With a mean-field microkinetic model on optB88-vdW//rev-vdW-DF2 (worse than guessing on published processes), we obtain for thermal atomic layer deposition of rhodium on Rh(211) from cyclopentadienylbis(ethylene)rhodium(I) with NH3 as the co-reactant (doses: 10 Pa for 2 s then 100 Pa for 10 s, with 5 s purges) (remark: this model missed its lab check; every site acts as a step edge in the model; the precursor already loosens a ligand as it lands; the model has no sink for the precursor's carbon, so any that stays limits growth; no growth of Rh, with solid C favoured; that may be false, as this functional puts deposition too far uphill) a net growth per cycle of rhodium at a deposition temperature of 100 °C of 0.00 atoms/nm² and a net growth per cycle of rhodium at a deposition temperature of 300 °C of 0.00 atoms/nm².